DFT results

## AlInGa₂O₆ [P3̄m1]
r²SCAN results
Debye temperature from elastic constants: 561.4 K

## Na₂LiSc₃S₆ [P2/m]
PBE results
distance from lithium to the closest atom in its first coordination shell: 2.473 Å
maximum first-shell bond length around lithium: 2.615 Å

## yttrium tantalate (YTaO₄) [P4̄m2], P = 2 GPa
HSEsol results
theoretical band gap: 3.87 eV
measured: YTaO4 (phase not stated) at ambient pressure: optical gap = 5.2 eV (luminescence excitation spectrum)

## PbBrI [P3m1], -0.8% biaxial strain in the (0001) plane
GW (G₀W₀@PBE) results
theoretical smallest valence-to-conduction band gap at the same k-point: 3.387 eV

## Pb6SnSe7 [I4/mmm], -2% uniaxial strain along [001]
GFN1-xTB (tight binding) results
strain energy per atom: 9.668 meV/atom
uniaxial stress (+ tensile, − compressive): -6.304 GPa

## LaYRh₆Ga₄ [P6/mmm]
PBE results
cell volume per atom: 17.6 A^3/atom

## In6As3SbP2 [P31m], -3% uniaxial strain along [0001]
PBE+D3 results
remark: doubtful: so small a gap may close between the k-points
theoretical band gap: 0.04 eV

## SnSi6C7 [R3m]
PET-MAD-S 1.6 (machine-learned potential) results
elastic stiffness coefficient c44: 128.0 GPa
ν (Hill average): 0.190
empirically predicted hardness HV: 23.20 GPa
longitudinal wave velocity of the polycrystalline aggregate: 10.09 km/s
aggregate shear-wave velocity VS: 6.240 km/s
Debye temperature from elastic constants: 916.8 K

## SnSi₃ [P4̄m2]
GW (G₀W₀@PBE) results
theoretical band gap: 0.56 eV

## MoRu [P6̄m2]
PBEsol results
mean density of states in a window of roughly ±0.2 eV centred on EF: 0.891 states/eV per atom
average Fermi velocity: 5.115 10⁵ m/s

## Sn₂S₃Se [Cm], Cm configuration, 33% heteroatomic pairs
PBE+D3(BJ) results
cell volume per atom: 23.3 A^3/atom

## Al4Bi2AsSb [P-42m]
PBEsol results
cell volume per atom: 28.8 A^3/atom